DFT results

An In atom (with a share of the trapped electrons; neighbours O at 2.14, 2.18, 2.30 and 2.32 Å; nearest metal Ga at 2.61 Å; 1.52 Å from the defect) at an O vacancy holding one H (charge -1; as H on metal; the missing O was bonded to 1 In, 1 Ga and 1 Zn; nearest metals In at 1.5 Å, Ga at 1.6 Å, Ga at 2.6 Å, Ga at 3.5 Å and Ga at 3.6 Å) in non-crystalline InGaZnO4 was studied in LAK on r²SCAN geometries (remark: such values missed their lab check, which had only other elements; a learned potential made the glass; the structure isn't a minimum in HSE06; metals trap two of the electrons, and in HSE06 such forms are almost never as stable as charge +1), where its QCC C_Q for In-115 equals -283 MHz and its electric-field-gradient (EFG) asymmetry η equals 0.52.